Simulation summary

| Compound | Space group | Method | Remark | Excess enthalpy over a mechanical mixture of P63mc BeO and P63mc BeTe [meV atom⁻¹] |
|---|---|---|---|---|
| Be2TeO | Cm, monoclinic | r²SCAN | doubtful: the cell and its end members may not have kept one structure | 322.1 |